Computed values

compound  symmetry  method  magnetic moment per atom [μB per atom]
AlCo3Ge2  P6/mmm  HSE  0.23
Ta4TiC2N3  P3m1  GGA-PBEsol  0.06